DFT results

Calculations on monoclinic HfO2, space group P21/c, doped with sodium (6.25% of cation sites) and containing 4.69% compensating oxygen vacancies (zero pressure, one Hf30Na2O61 SQS) with r2SCAN+rVV10 yield a ⟨Z*⟩ of Na of 1.11 e, a ⟨Z*⟩ of Hf of 5.04 e and a ⟨Z*⟩ of O of -2.51 e.